Calculated properties

compound; case; functional; remark; reactant adsorption energy (negative if bound) [eV]; energy of the separated products relative to the separated reactants [eV]; reaction energy ΔE at the best site sampled, with reactants and products at infinite separation [eV]; energy change on going from infinitely separated reactants to surface-bound products, before any desorb [eV]; E_des of the gas-phase product [eV]
α-cristobalite SiO2(101) with a single-silanol surface concentration of 4.9 × 10¹⁴ cm⁻²; "reaction O-Ta(NMe2)4* + H2O2 → O-Ta(NMe2)3(OOH)* + HNMe2 (co-reactant's ligand exchange; following O-H* + Ta(NMe2)5 → O-Ta(NMe2)4* + HNMe2; the grafted Ta is bonded to one O of the surface), computational cell spanning 1.63 nm^2"; HSE06-D3(BJ)//r2SCAN+rVV10; not checked against measurements; -0.73; -0.40; -0.76; -1.57; 1.16